When Na4CuPdF8 [P-1, triclinic] is calculated with DFT (PBEsol), the G_VRH is 16.17 GPa, the Young's modulus E in the Hill approximation is 42.79 GPa, the largest normal-mode wavenumber at the simulation cell's Brillouin-zone center is 538.4 cm-1, the largest on-site spin moment is 0.695 Bohr magnetons, the Poisson's ratio (Hill) is 0.324 and the longitudinal acoustic velocity (polycrystalline average) is 4.020 km/s.